compound  space group  case  method  result  observed
chalcopyrite cadmium tin phosphide  -  -  LC-ωPBE  computed widest gap near the Fermi level 5.645 eV; computed gap between filled and empty levels 5.645 eV  band gap 1.14 eV
monoclinic LiZnCl₃  C2/m, monoclinic  neutral Cl self-interstitial (Clᵢ), calculated in a cell of 30 atoms  HSE06+D3(BJ)  computed widest gap near the Fermi level 3.555 eV; computed gap between filled and empty levels 1.926 eV; net spin moment of the cell 1 μB; largest spin moment on one atom 0.493 μB  -